{"formula": "gas-phase dissociation CuF(vtms)⁻ → Cu(vtms) + F⁻", "case": "vtms: vinyltrimethylsilane", "xc": "ωB97M-V//ωB97X-D3(BJ)", "remark": "not checked against measurements", "energy of dissociation at 0 K [eV]": 2.96}
{"formula": "the gas-phase dissociation OsOCl⁺ → OsCl + O⁺", "xc": "ωB97M-V//ωB97X-D3(BJ)", "remark": "not checked against measurements; a ground state's spin is unsure", "energy of dissociation at 0 K [eV]": 10.21}
{"formula": "reaction CuCl(NH3)⁺(g) → CuCl⁺(g) + NH3(g)", "xc": "ωB97M-V//ωB97X-D3(BJ)", "remark": "not checked against measurements; the double hybrid and the other functionals disagree", "energy of dissociation at 0 K [eV]": 2.87}
{"formula": "gas-phase dissociation In(MeCp)Me⁻ (rearranged) → InMe + MeCp⁻", "xc": "ωB97M-V//ωB97X-D3(BJ)", "remark": "not checked against measurements", "energy of dissociation at 0 K [eV]": 1.23}
{"formula": "the gas-phase dissociation Ru(NH2)3⁺ → Ru(NH2)2⁺ + NH2", "xc": "ωB97M-V//ωB97X-D3(BJ)", "remark": "not checked against measurements; a ground state's spin is unsure", "energy of dissociation at 0 K [eV]": 2.94}
{"formula": "gas-phase dissociation SiMe2(NC4H8)⁻ → SiMe(NC4H8) + CH3⁻", "case": "ligand: pyrrolidino", "xc": "ωB97M-V//ωB97X-D3(BJ)", "remark": "not checked against measurements", "energy of dissociation at 0 K [eV]": 2.81}
{"formula": "reaction ZnH(NH2)⁺(g) → ZnH⁺(g) + NH2(g)", "xc": "ωB97M-V//ωB97X-D3(BJ)", "remark": "not checked against measurements", "energy of dissociation at 0 K [eV]": 2.49}
{"formula": "gas-phase dissociation VO(OiPr)3⁺ → VO(OiPr)2⁺ + OiPr", "xc": "ωB97M-V//ωB97X-D3(BJ)", "remark": "not checked against measurements", "energy of dissociation at 0 K [eV]": 2.46}
{"formula": "gas-phase dissociation Ti(C5Me5)⁻ → Ti⁻ + C5Me5", "xc": "ωB97M-V//ωB97X-D3(BJ)", "remark": "not checked against measurements; a ground state's spin is unsure", "energy of dissociation at 0 K [eV]": 3.64}
{"formula": "the gas-phase dissociation SnBr3⁺ → SnBr2⁺ + Br", "xc": "ωB97M-V//ωB97X-D3(BJ)", "remark": "not checked against measurements", "energy of dissociation at 0 K [eV]": 2.60}
{"formula": "reaction Nb(O)H2⁺(g, rearranged) → Nb(O)H⁺(g) + H(g)", "xc": "ωB97M-V//ωB97X-D3(BJ)", "remark": "not checked against measurements; a ground state's spin is unsure", "energy of dissociation at 0 K [eV]": 2.61}
{"formula": "gas-phase dissociation TiCl3(OCH2CF3)⁺ (rearranged) → TiCl3 + OCH2CF3⁺ (rearranged)", "xc": "ωB97M-V//ωB97X-D3(BJ)", "remark": "not checked against measurements", "energy of dissociation at 0 K [eV]": 0.88}
{"formula": "unimolecular decomposition of the free ZnCl2(NH3) cation to Cl + ZnCl(NH3)⁺", "xc": "ωB97M-V//ωB97X-D3(BJ)", "remark": "not checked against measurements", "energy of dissociation at 0 K [eV]": 0.83}
{"formula": "gas-phase dissociation GeMe3(OCH2CF3)⁻ → GeMe2(OCH2CF3)⁻ + CH3", "xc": "ωB97M-V//ωB97X-D3(BJ)", "remark": "not checked against measurements; the ion is at best metastable; a dipole-bound anion wouldn't show in this basis", "energy of dissociation at 0 K [eV]": 0.73}
{"formula": "gas-phase release of a singly charged hydrogen cation from YH2⁺ to form YH", "xc": "ωB97M-V//ωB97X-D3(BJ)", "remark": "not checked against measurements", "energy of dissociation at 0 K [eV]": 9.89}
{"formula": "the gas-phase dissociation Mo(O)Et⁻ → MoO + C2H5⁻", "xc": "ωB97M-V//ωB97X-D3(BJ)", "remark": "not checked against measurements; a ground state's spin is unsure", "energy of dissociation at 0 K [eV]": 3.97}
{"formula": "the gas-phase dissociation TiF2(NH3)⁺ → TiF(NH3)⁺ + F", "xc": "ωB97M-V//ωB97X-D3(BJ)", "remark": "not checked against measurements", "energy of dissociation at 0 K [eV]": 5.90}
{"formula": "gas-phase F-loss channel HOF⁻ → OH⁻ + F (parent anion made up of loosely bound fragments)", "xc": "ωB97M-V//ωB97X-D3(BJ)", "remark": "not checked against measurements", "energy of dissociation at 0 K [eV]": 3.10}
{"formula": "gas-phase dissociation GaMe2(CH2SiMe3)⁻ → GaMe2 + CH2SiMe3⁻", "xc": "ωB97M-V//ωB97X-D3(BJ)", "remark": "not checked against measurements; the ion is at best metastable", "energy of dissociation at 0 K [eV]": 2.39}
{"formula": "gas-phase fragmentation of the NbF5(CO)⁻ anion to NbF4(CO)⁻ and atomic fluorine", "xc": "ωB97M-V//ωB97X-D3(BJ)", "remark": "not checked against measurements", "energy of dissociation at 0 K [eV]": 5.21}
{"formula": "the gas-phase dissociation PdO⁻ → Pd + O⁻", "xc": "ωB97M-V//ωB97X-D3(BJ)", "remark": "not checked against measurements; unsure, as CCSD(T) disagrees", "energy of dissociation at 0 K [eV]": 2.08}
{"formula": "the gas-phase dissociation OsO3⁺ → OsO2 + O⁺", "xc": "ωB97M-V//ωB97X-D3(BJ)", "remark": "not checked against measurements", "energy of dissociation at 0 K [eV]": 8.40}
{"formula": "gas-phase dissociation TaCl5(NCMe)⁺ → TaCl4(NCMe)⁺ + Cl", "case": "NCMe: acetonitrile", "xc": "ωB97M-V//ωB97X-D3(BJ)", "remark": "not checked against measurements", "energy of dissociation at 0 K [eV]": 0.65}
{"formula": "gas-phase Cl-loss channel CoCl2(NH3)⁻ → CoCl(NH3)⁻ + Cl (parent anion made up of loosely bound fragments)", "xc": "ωB97M-V//ωB97X-D3(BJ)", "remark": "not checked against measurements; a ground state's spin is unsure", "energy of dissociation at 0 K [eV]": 5.06}
{"formula": "dissociation of FeS⁻ into Fe and S⁻ in the gas phase", "xc": "ωB97M-V//ωB97X-D3(BJ)", "remark": "not checked against measurements; a ground state's spin is unsure", "energy of dissociation at 0 K [eV]": 2.67}
{"formula": "gas-phase dissociation Mo(allyl)(CO)2⁻ → Mo(CO)2 + allyl⁻", "xc": "ωB97M-V//ωB97X-D3(BJ)", "remark": "not checked against measurements; a ground state's spin is unsure", "energy of dissociation at 0 K [eV]": 4.17}
{"formula": "the gas-phase dissociation InH2(NMe2)⁺ → InH(NMe2) + H⁺", "xc": "ωB97M-V//ωB97X-D3(BJ)", "remark": "not checked against measurements", "energy of dissociation at 0 K [eV]": 9.19}
{"formula": "breakup of the free negative ion SiHCl⁻ into SiCl and H⁻ fragments", "xc": "ωB97M-V//ωB97X-D3(BJ)", "remark": "not checked against measurements", "energy of dissociation at 0 K [eV]": 3.42}
{"formula": "gas-phase dissociation TiCl3(O2CH)⁺ (rearranged) → TiCl3 + O2CH⁺ (rearranged)", "xc": "ωB97M-V//ωB97X-D3(BJ)", "remark": "not checked against measurements", "energy of dissociation at 0 K [eV]": 0.65}
{"formula": "the gas-phase dissociation Mo(O)EtCl⁻ (rearranged) → MoEtCl + O⁻", "xc": "ωB97M-V//ωB97X-D3(BJ)", "remark": "not checked against measurements", "energy of dissociation at 0 K [eV]": 7.22}
{"formula": "gas-phase fragmentation of the YOBr⁻ anion to YO⁻ and atomic bromine", "xc": "ωB97M-V//ωB97X-D3(BJ)", "remark": "not checked against measurements", "energy of dissociation at 0 K [eV]": 4.12}
{"formula": "removal of one neutral OH fragment from the free Cu(OH)2⁻ ion to leave Cu(OH)⁻", "xc": "ωB97M-V//ωB97X-D3(BJ)", "remark": "not checked against measurements; the double hybrid and the other functionals disagree", "energy of dissociation at 0 K [eV]": 4.57}